Simulation summary

Q: What does r2SCAN+rVV10 give for tetragonal (P42/nmc) Hf0.75Zr0.25O2 with Al on 6.25% of the cation sites and compensating vacancies on 1.56% of the O sites (stress-free, one quasi-random Hf23Zr7Al2O63 cell) (remark: the tetragonal cell is distorted, and is tetragonal only on average; the cell is held, and may deform if free)?
A: The effective phonon frequency of the polar modes is 205 cm-1.